Calculated properties

Formula, Space group, Case, Theory, Remark, Result
B1 MgO, -, "Cu-on-Mg substitution (CuMg), uncharged, spin moment 1 μB per defect, 1e20 defects per cm³", HSE06 (partly with r2SCAN force constants) + T-matrix and Boltzmann transport, "the same calculation in r2SCAN missed its lab check; leaves out scattering by the defect's spin or reorientation; from a small supercell, whose images affect the defect strongly", mean inverse phonon lifetime at 2 THz from the defect mass difference alone 0.29 ns⁻¹; mean inverse phonon lifetime at 3 THz from the defect mass difference alone 2.1 ns⁻¹; mean inverse phonon lifetime at 4 THz from the defect mass difference alone 12 ns⁻¹; mean inverse phonon lifetime at 6 THz from the defect mass difference alone 170 ns⁻¹; mean inverse phonon lifetime at 8 THz from the defect mass difference alone 37 ns⁻¹; mean inverse phonon lifetime at 12 THz from the defect mass difference alone 18 ns⁻¹
4H-CSi, -, "Zn-on-Si substitution (ZnSi), 4H, hexagonal Si site, charge state -1, 1 unpaired electron, defect concentration 1×10²⁰ cm⁻³, free-carrier scattering neglected", HSE06 (partly with r2SCAN force constants) + T-matrix and Boltzmann transport, "the same calculation in r2SCAN missed its lab check on dopants that give free carriers; leaves out scattering by the defect's spin or reorientation; rough, as its electronic state depends on the k-points", mean inverse phonon lifetime at 2 THz from the defect mass difference alone 0.14 ns⁻¹; mean inverse phonon lifetime at 3 THz from the defect mass difference alone 0.85 ns⁻¹; mean inverse phonon lifetime at 4 THz from the defect mass difference alone 3.6 ns⁻¹; mean inverse phonon lifetime at 6 THz from the defect mass difference alone 56 ns⁻¹; mean inverse phonon lifetime at 8 THz from the defect mass difference alone 120 ns⁻¹; mean inverse phonon lifetime at 12 THz from the defect mass difference alone 53 ns⁻¹
ZnInGaO4, R3m, "Ta on In's site, ordered model, charge +2, no free-carrier scattering, 1e20 defects/cm³", PBEsol (partly with r2SCAN force constants) + T-matrix and Boltzmann transport, "the same calculation in r2SCAN missed its lab check on dopants that give free carriers; the real, disordered material conducts heat much less well", mean inverse phonon lifetime at 2 THz from the defect mass difference alone 8.4 ns⁻¹